Crystal, Case, Theory, Remark, Result
amorphous oxide of Ga and Zn in the atomic ratio 1:5, "Zn atom (bonded to 3 O; to 4 O without the defect; 3.70 Å from the defect) at interstitial H (charge -1; as a hydroxyl; nearest metals Zn at 2.5 Å, Zn at 2.5 Å, Zn at 2.8 Å, Zn at 2.9 Å and Ga at 3.0 Å)", HSE06 on r²SCAN geometries, "such values missed their lab check; a learned potential made the glass; metals trap two of the electrons, and in HSE06 such forms are almost never as stable as charge +1; includes a lasting rearrangement of the glass; the sign means little, as η is near 1", ⁶⁷Zn NQCC (C_Q) 19.6 MHz
amorphous InGaZnO₄, "Zn atom (with a share of the trapped electrons; neighbours O at 1.94, 2.01 and 2.20 Å; nearest metal In at 2.65 Å; 1.89 Å from the defect) at an O vacancy holding one H (charge -1; as H on metal; the missing O was bonded to 2 In, 1 Ga and 1 Zn; nearest metals In at 1.8 Å, Zn at 1.9 Å, Ga at 2.3 Å, In at 2.6 Å and Zn at 3.0 Å)", HSE06 on r²SCAN geometries, "such values missed their lab check; a learned potential made the glass; it may ionize in a larger cell; metals trap two of the electrons, and in HSE06 such forms are almost never as stable as charge +1", ⁶⁷Zn NQCC (C_Q) 21.6 MHz; EFG asymmetry parameter η 0.79
a-In–Ga–Zn–O with cation ratio In:Ga:Zn = 1:1:2, "Zn atom (bonded to 4 O; 2.09 Å from the defect) at an O vacancy (charge 0; the missing O was bonded to 1 Ga and 2 Zn; nearest metals Zn at 1.6 Å, Ga at 1.6 Å, Zn at 2.1 Å, Zn at 3.3 Å and Ga at 3.3 Å)", HSE06 on r²SCAN geometries, such values missed their lab check; a learned potential made the glass; includes a lasting rearrangement of the glass, ⁶⁷Zn NQCC (C_Q) 26.1 MHz
a-In–Ga–Zn–O with cation ratio In:Ga:Zn = 3:2:1, "Zn atom (with a share of the trapped electrons; neighbours O at 1.96, 2.06 and 2.16 Å; nearest metal Ga at 2.33 Å; 1.83 Å from the defect) at an O vacancy holding one H (charge -1; as H on metal; the missing O was bonded to 1 In, 1 Ga and 2 Zn; nearest metals Ga at 1.8 Å, Zn at 1.8 Å, In at 2.4 Å, Zn at 2.4 Å and Ga at 2.6 Å)", r2SCAN meta-GGA, "such values missed their lab check; a learned potential made the glass; it may ionize in a larger cell; metals trap two of the electrons, and in HSE06 such forms are almost never as stable as charge +1; the sign means little, as η is near 1", ⁶⁷Zn NQCC (C_Q) -26.1 MHz; EFG asymmetry parameter η 0.97
a-In–Ga–Zn–O with cation ratio In:Ga:Zn = 2:1:1, "Zn atom (bonded to 4 O; 3.30 Å from the defect) at interstitial H (charge -1; as H on metal; nearest metals Ga at 1.6 Å, In at 2.6 Å, Ga at 2.7 Å, Zn at 2.7 Å and Ga at 2.8 Å)", HSE06 on r²SCAN geometries, such values missed their lab check; a learned potential made the glass; usually not the lowest form at this charge, ⁶⁷Zn NQCC (C_Q) 14.9 MHz
amorphous oxide of In and Zn in the atomic ratio 2:1, "Zn atom (bonded to 4 O; 3.43 Å from the defect) at interstitial H (charge -1; as H on metal; nearest metals Zn at 1.7 Å, In at 1.9 Å, Zn at 2.8 Å, Zn at 3.0 Å and Zn at 3.4 Å)", r2SCAN meta-GGA, such values missed their lab check; a learned potential made the glass; usually not the lowest form at this charge; includes a lasting rearrangement of the glass, ⁶⁷Zn NQCC (C_Q) 14.0 MHz; EFG asymmetry parameter η 0.75
amorphous oxide of Ga and Zn in the atomic ratio 1:2, "Zn atom (bonded to 4 O at 1.96 to 2.04 Å), melt-quench model no. 5, without defects", LAK on r²SCAN geometries, such values missed their lab check; a learned potential made the glass, ⁶⁷Zn NQCC (C_Q) 24.0 MHz
amorphous oxide of In and Zn in the atomic ratio 1:3, "Zn atom (bonded to 4 O; 2.70 Å from the defect) at interstitial H (charge -1; as a hydroxyl; nearest metals Zn at 2.4 Å, Zn at 2.7 Å, Zn at 2.7 Å, In at 2.8 Å and In at 2.9 Å)", HSE06 on r²SCAN geometries, "such values missed their lab check; a learned potential made the glass; it may ionize in a larger cell; metals trap two of the electrons, and in HSE06 such forms are almost never as stable as charge +1; includes a lasting rearrangement of the glass", ⁶⁷Zn NQCC (C_Q) -12.6 MHz
amorphous In-Ga-Zn oxide (In:Ga:Zn = 3:1:1), "Zn atom (bonded to 4 O; 2.51 Å from the defect) at an O vacancy (charge 0; the missing O was bonded to 2 In and 2 Zn; nearest metals In at 1.6 Å, In at 1.8 Å, Zn at 2.3 Å, Zn at 2.5 Å and Zn at 3.2 Å)", LAK on r²SCAN geometries, such values missed their lab check; a learned potential made the glass; includes a lasting rearrangement of the glass, ⁶⁷Zn NQCC (C_Q) 26.7 MHz
amorphous oxide of In and Zn in the atomic ratio 1:5, "Zn atom (bonded to 4 O at 1.91 to 2.09 Å), melt-quench model no. 6, without defects", r²SCAN with semicore states, such values missed their lab check; a learned potential made the glass, ⁶⁷Zn NQCC (C_Q) 37.8 MHz
amorphous In-Ga-Zn oxide (In:Ga:Zn = 1:4:1), "Zn atom (bonded to 4 O at 1.88 to 1.97 Å), defect-free, quenched sample 7", r²SCAN with semicore states, such values missed their lab check; a learned potential made the glass, ⁶⁷Zn NQCC (C_Q) 14.9 MHz
amorphous In-Ga-Zn oxide (In:Ga:Zn = 1:3:6), "Zn atom (bonded to 4 O at 1.87 to 2.32 Å), defect-free, quenched sample 8", r²SCAN with semicore states, such values missed their lab check; a learned potential made the glass, ⁶⁷Zn NQCC (C_Q) -35.8 MHz